First-principles data

Mn4Fe5Co6Si5 [I-4] | r2SCAN | mean atomic volume: 10.8 Å^3/atom
LiPtH2 [#123] | r2SCAN | heat of formation: -0.43 eV atom⁻¹
Cs2IrCl6 [#139] | r2SCAN+rVV10 | highest magnetic moment on any atom: 0.55 Bohr magnetons | J_s: 0.00 T
CdCl2-type NiI2 [R-3m] | r2SCAN+rVV10 | shear modulus μ: 16 GPa | E: 39 GPa
TbCuGe [#194], NSP calculation | r2SCAN | bulk modulus K: 98 GPa
Yb2ZrS4 [#139] | r2SCAN | heat of formation: -2.14 eV atom⁻¹
Sr2Sn(Se4)(OH)6·6H2O [#2] | r2SCAN+rVV10 | calculated density: 3.33 g/cm³ | ΔE vs. competing phases: -6 meV per atom | cohesive energy of the solid: 3.83 eV atom⁻¹
NaBiS2 [#227] | PBE | calculated density: 5.04 g/cm³ | cohesive energy of the solid: 3.19 eV atom⁻¹